Computed values

When the point defect Sn_Sb (next to 6 Zr) in HfZrBiSb (hafnium zirconium bismuth antimonide) (P-3m1) (1 out of 8) is calculated with DFT-HSE06, the electronic DOS in a window of about ±0.4 eV centered on the Fermi energy is 0.318 states/eV per atom.
When the point defect B_i^0 in BaPdSb2 (barium palladium antimonide) (P21/m) (supercell of 32 atoms) is calculated with r²SCAN+SOC, the electronic DOS in a window of about ±0.4 eV centered on the Fermi energy is 0.376 states/eV per atom.
We ran DFT-HSE06 on Al substituting for Ge (6-fold site) in TiV3C2Ge2 (P3m1) (1 in 8) and found that its electronic DOS in a window of about ±0.4 eV centered on the Fermi energy is 0.394 states/eV per atom.
We ran DFT-r2SCAN on intermetallic IrSn2 (Fm-3m) and found that its electronic DOS in a window of about ±0.4 eV centered on the Fermi energy is 0.409 states/eV per atom.
When the point defect Pt_Bi^0 in intermetallic Pt5InBi (P4/mmm) (supercell of 28 atoms) is calculated with DFT (LDA), the electronic DOS in a window of about ±0.4 eV centered on the Fermi energy is 0.633 states/eV per atom.
When the point defect Zr_Ti in intermetallic Ti2TaSn (P42/mmc) (1 out of 16) is calculated with r²SCAN+rVV10, the electronic DOS in a window of about ±0.4 eV centered on the Fermi energy is 1.308 states/eV per atom.
We ran r²SCAN+rVV10 on the point defect Vac_Al^0 (13-fold site) in intermetallic CoAl3 (Cmcm) (supercell of 24 atoms) (remark: doubtful: a missing or small moment may come from starting with too little spin, or none) and found that its electronic DOS in a window of about ±0.4 eV centered on the Fermi energy is 0.375 states/eV per atom.
We ran LAK on the point defect Zn_Co (site 5 of 5) in intermetallic Co5Ag3 (P3m1) (20% Zn doping) and found that its electronic DOS in a window of about ±0.4 eV centered on the Fermi energy is 0.639 states/eV per atom, its near-EF spin polarization is -60.73 %, its total spin magnetic moment of the cell is 7.575 μ_B and its maximum site-projected spin moment is 2.066 μ_B.